First-principles data

| formula | space group | method | theoretical max. energy gap near EF [eV] | theoretical E_gap (HOMO-LUMO) [eV] |
|---|---|---|---|---|
| Rb2TaSCl5 | No. 107 | r2SCAN0 | 4.343 | 4.343 |